Ag2CdSiTe4 (I-4), temperature: 600, bands: hse06, carriers: holes, doping: 19 by strained cells' levels (r2SCAN, without spin-orbit coupling) => hole deformation potential Ξh 2.4 eV
PbBrCl (lead bromide chloride) (Pnma) by strained cells' levels (r2SCAN, without spin-orbit coupling) => hole deformation potential Ξh 1.2 eV
TaI2Br2 (Immm) by strained cells' levels (r2SCAN, without spin-orbit coupling) => hole deformation potential Ξh 1.2 eV
Ag₂GaBSe₄ (I4̄), temperature: 600, bands: hse06, carriers: holes, doping: 19 by strained cells' levels (r2SCAN, without spin-orbit coupling) => hole deformation potential Ξh 2.1 eV